Simulation summary

ordered Cd0.25Zn0.75Te [#215], Zn vacancy
functional: HSE06
transition level above valence band (-1/-2): 0.48 eV
transition level below conduction band (-1/-2): 1.56 eV

ordered BaZr0.5Ti0.5O3 [#225], La-on-Ba substitution
functional: r²SCAN with HSE06 band edges
remark: further charges may be stable
transition level above valence band (+1/0): 3.80 eV
transition level below conduction band (+1/0): 0.07 eV

Ag2InSbS4 [#31], (100) facet, Ag-terminated, with S beneath
functional: r²SCAN+rVV10
surface energy: 0.6 J/m²

Na2Cu2ZrS4 [#12], Na vacancy, in the growth that favours it most
functional: r²SCAN with HSE06 band edges
remark: further charges may be stable
formation energy with Fermi level in mid gap: 0.30 eV